Computed values

- Ge(OEt)4 adsorbed on α-cristobalite SiO2(101) with 4.9 single silanols per nm², adsorbed without dissociation, 0.61/nm²: HSE06-D3//r²SCAN+rVV10 (remark: the same calculation in r2SCAN+rVV10 missed its lab check) adsorption energy (negative if bound) -1.32 eV
- butanal adsorbed on hydroxylated monoclinic HfO2(-111), with 2.3 terminal OH and 2.3 bridging OH per nm², adsorbed without dissociation, 0.76/nm²: RPBE-D3//r²SCAN+rVV10 (remark: not checked against measurements; a bond of the surface opens) adsorption energy (negative if bound) -1.03 eV
- ZrCl<sub>4</sub> on Si(100)-(2×1) with each dimer atom capped by a single Cl, adsorbed without dissociation, 0.85/nm²: rev-vdW-DF2//r²SCAN+rVV10 (remark: not checked against measurements) adsorption energy (negative if bound) -0.30 eV
- HNEtMe adsorbed on hydroxylated α-Al2O3(0001), with 15.3 bridging OH per nm², adsorbed without dissociation, 0.73/nm²: HSE06-D3//r²SCAN+rVV10 (remark: not checked against measurements) adsorption energy (negative if bound) -0.72 eV